DFT results

crystal, space group, system, method, remark, result
K3ScV2O8 (potassium scandium vanadium oxide), P-3m1, "Ba substituting for K (Ba_K) (12-fold site), 11.1% Ba", DFT (r2SCAN), -, "a 5.739 Å; length of lattice vector c 7.378 Å; ⟨d_NN⟩ (dopant site, 12-fold coordination) 3.058 Å; ΔV_atom/V_atom -1.144 %"
RhSn4, Ccce, "(110) surface, 11.1 Å film", mTASK, -, average DOS within approximately ±0.2 eV of the Fermi level 0.328 states/eV per atom
ScSnTe (scandium tin telluride), P4/nmm, "(101) face, 11.1 Å film", hybrid DFT (HSE06), -, calculated electronic band gap 0.00 eV
ZrNb2WN4, P3m1, "Ta substituting for Nb (site 1 of 2), 1 in 8", DFT (r2SCAN), -, average DOS within approximately ±0.4 eV of the Fermi level 0.297 states/eV per atom
RhZn8 intermetallic, I4/mmm, "(100) face, 8.2 Å film", DFT (r2SCAN), doubtful, average DOS within approximately ±0.2 eV of the Fermi level 0.310 states/eV per atom
Ta3S2 (tantalum sulfide), I4/mmm, "Hf substituting for Ta (Hf_Ta) (10-fold site), 1 in 15", DFT (LDA), -, average DOS within approximately ±0.4 eV of the Fermi level 0.530 states/eV per atom
MgMnIn4S8 (magnesium manganese indium sulfide), R3m, "Cl substituting for S (Cl_S) (next to 3 In and 1 Mg), 1 in 16", r²SCAN+rVV10, "not the ground state; doubtful: the moment doesn't fit the electron count, so bands are partly filled on this k-mesh", total magnetic moment per cell 9.776 μB; maximum atom-resolved spin moment 4.482 μB
InGa2Sn intermetallic, P4/nmm, "(101) face, 12.3 Å film", hybrid DFT (HSE06), doubtful: it includes the strain energy of another functional's geometry, surface formation energy 0.33 J/m^2